First-principles data

compound & symmetry & case & method & result \\
\hline
La4Bi2AsN2 & C2/m & In substituting for Bi, 1 in 6 & r²SCAN+SOC & density of states within about 0.4 eV of the Fermi level 0.233 states/eV per atom \\
Ba$_{2}$Al$_{2}$P$_{2}$O & I4/mmm & - & DFT-PBEsol & density of states within about 0.4 eV of the Fermi level 0.426 states/eV per atom \\
Ba2SrCa & P4mm & neutral Ba-on-Ca antisite, 32-atom cell & r²SCAN+SOC & density of states within about 0.4 eV of the Fermi level 1.339 states/eV per atom \\
IrRh$_{2}$Al$_{8}$ & P1 & neutral vacancy on the Al sublattice (V$_\text{Al}$) (site 4 of 8), 33 atoms per supercell & DFT-HSE06 & density of states within about 0.4 eV of the Fermi level 0.273 states/eV per atom \\
Ba$_{4}$Zn$_{4}$N & I4/mmm & substitutional K on the Ba site (K$_\text{Ba}$), 1-in-16 replacement & DFT-PBEsol & density of states within about 0.4 eV of the Fermi level 0.698 states/eV per atom \\
β-WB & - & substitutional Ti on the W site (Ti$_\text{W}$), 1-in-14 replacement & DFT-PBEsol & density of states within about 0.4 eV of the Fermi level 0.368 states/eV per atom \\
Zr$_{5}$Si$_{3}$N & P6$_{3}$/mcm & - & AM05 & density of states within about 0.4 eV of the Fermi level 0.451 states/eV per atom \\
Mg$_{2}$HfIn & P4/mmm & substitutional Ge on the In site (Ge$_\text{In}$), 1-in-8 replacement & DFT-PBEsol & density of states within about 0.4 eV of the Fermi level 0.434 states/eV per atom \\
LaTi$_{7}$Ni$_{4}$ & Imm2 & far configuration & DFT-HSE06 & density of states within about 0.4 eV of the Fermi level 0.930 states/eV per atom \\
CrRh & P4/mmm & substitutional Co on the Rh site (Co$_\text{Rh}$), 1-in-16 replacement & LAK & density of states within about 0.4 eV of the Fermi level 0.904 states/eV per atom \\
Sr$_{8}$BiSb$_{5}$ & I$\bar{4}$ & neutral Bi-on-Sb antisite defect (Bi$_\text{Sb}$) (site 1 of 2), 28 atoms per supercell & optB88-vdW & density of states within about 0.4 eV of the Fermi level 0.755 states/eV per atom \\
W$_{2}$Ru$_{3}$Ir$_{3}$ & Pm & - & optB86b-vdW & density of states within about 0.4 eV of the Fermi level 0.564 states/eV per atom \\
BaCu$_{2}$P$_{4}$ & Fddd & substitutional O on the P site (O$_\text{P}$), 1-in-24 replacement & DFT-HSE06 & density of states within about 0.4 eV of the Fermi level 0.115 states/eV per atom \\
CoCuAl & P2$_{1}$/m & - & DFT (LDA) & density of states within about 0.4 eV of the Fermi level 0.913 states/eV per atom; spin polarisation near the Fermi level -54.48 %; largest spin moment on one atom 1.225 μB \\
PtBi$_{2}$ & P$\bar{3}$m1 & substitutional Sb on the Bi site (Sb$_\text{Bi}$), with 5.56% antimony & DFT-PBEsol & density of states within about 0.4 eV of the Fermi level 0.559 states/eV per atom \\
Y3Si2 & P4/mbm & Al substituting for Si, 25% Al & DFT (LDA) & density of states within about 0.4 eV of the Fermi level 0.910 states/eV per atom \\